First-principles data

GGA-PBEsol gives Ag$_2$Nb$_5$ in #139 an average volume per atom of 17.3 Å³/atom.
r2SCAN meta-GGA predicts that AlInTi$_2$ in #123 ((100) in-plane biaxial strain of +1.6%, no out-of-plane cell relaxation) has a density of states within about 0.2 eV of the Fermi energy of 0.758 states/eV per atom, an average Fermi velocity of 3.357 10⁵ m/s, an energy difference ΔE with respect to the unstrained lattice of 7.454 meV per atom and an average in-plane stress (tensile positive) of 4.050 GPa.
GGA-PBEsol gives RuHf$_2$ in #139 a density of states within about 0.2 eV of the Fermi energy of 1.009 states/eV per atom and an average Fermi velocity of 3.302 10⁵ m/s.
r2SCAN meta-GGA gives MgGa$_2$O$_4$ (magnesium gallate) in #62 an average volume per atom of 9.5 Å³/atom.
HSEsol gives NiCaO$_2$ in #59 (at p = 2 GPa) a calculated energy band gap of 3.37 eV.
DFT-LDA predicts that CaSnCl4 in C2/m (remark: doubtful) has a hole effective mass m$_h$* harmonically averaged over directions of 1.069 m₀.
PET-MAD-S 1.6 (machine-learned potential) gives Sc3As2S in P-3m1 an E$_{form}$ of -1.79 eV atom⁻¹.
RS-DDH predicts that CClN in #107 (at p = 6 GPa) has a calculated E$_g$^dir of 7.325 eV.
rVV10 predicts that C$_{12}$H$_8$N$_2$O$_4$ in #2 (at p = 1 GPa) has a calculated energy band gap of 2.09 eV.
r2SCAN meta-GGA predicts that In$_4$AgNi$_3$ in #123 (P4/mmm atomic arrangement with 50% mixed pairs) has an average volume per atom of 16.3 Å³/atom.
PET-OMat-S (machine-learned potential) predicts that Re$_3$Ge in #139 has an E$_{form}$ of 0.39 eV atom⁻¹.
DFT-LDA gives ScYN$_2$ in #12 (uniaxial strain ∥ [010]: -1.5%) a calculated energy band gap of 0.00 eV.